[WC] Hf3N2O3 [Cmcm, orthorhombic], C-on-N substitution (C_N), 25% C doping (remark: doubtful): calculated width of the largest electronic gap close to EF = 2.075 eV
[r²SCAN] AlAs3Ga2 [P63mc, hexagonal], Zn-on-Ga substitution (Zn_Ga) (site 2 of 2), 1/12 substitution: calculated width of the largest electronic gap close to EF = 1.084 eV, calculated energy gap between occupied and unoccupied states = 0.000 eV